First-principles data

- h-BN (P6_3/mmc, No. 194), pair made of the B vacancy and H at an interstitial site, at the measured lattice, charge -1, spin 1/2, about C2v symmetry, nucleus: B with 3 N at 1.41 to 1.48 Å, 1.41 Å from the atom with the most spin, mean of 2 alike: DD-PBE0 on HSE06 geometries ¹¹B isotropic HFCC 8.56 MHz, axial part b of the boron-11 hyperfine tensor (where A∥ = a + 2b) 5.23 MHz, ¹¹B quadrupolar coupling constant CQ 3.47 MHz, atomic spin population (Voronoi partitioning) 0.012 electrons